Simulation summary

HSE06 hybrid DFT run on monoclinic HfO2, diffusion of interstitial arsenic, path: the lowest for long-range travel within one plane, charge -1 (remark: not checked against measurements) finished: lowest eigenvalue of the saddle-point elastic dipole tensor relative to the orientation-averaged ground state (positive for lattice expansion) = 3.3 eV, second-largest eigenvalue of the migration dipole tensor P_sad − ⟨Pgs⟩, ground state averaged over its orientations, positive sign for dilation = 14.9 eV, max. principal value of the migration dipole tensor, transition state minus orientational average of the ground state (> 0 for expansion) = 34.8 eV